Simulation summary

According to r²SCAN, a substitutional Ga atom paired with interstitial Ni in Si (overall spin moment 1 μB when the defect charge is 0, 0 μB when it is -1) (remark: from an extrapolated curve; such barriers missed their lab check, and real ones can be far lower) has a classical capture barrier from the configuration-coordinate curves (hole capture at charge -1) of 0.33 eV. According to optB88-vdW//rev-vdW-DF2, the reaction CH4* → CH3* + H* on Si-terminated IrSi(011) (axes b < a < c) precovered with 8.9 CH3 per nm² (surface cell area 1.57 nm²) (remark: the same calculation in rev-vdW-DF2 missed its lab check on clean surfaces' barriers; the layer has a lower arrangement that the search missed; counts from the reactant's rearranged layer; the top may be too high, as its layer is in a higher form than the reactant's) has a reverse activation barrier from the separately adsorbed products of 1.37 eV, an energy of the transition state relative to the gas-phase reactant of 1.84 eV and an energy of the transition state less that on the clean surface, both relative to the gas of 0.81 eV.